DFT results

At the r²SCAN level, WMoIrCo (No. 47) (ε_biax = +1.2% in the (001) plane) (remark: without LO-TO splitting) shows a top optical phonon of 216 cm-1. According to BEEF-vdW, Mo2Ni (I4/mcm) (remark: without LO-TO splitting) has a top optical phonon of 327 cm-1.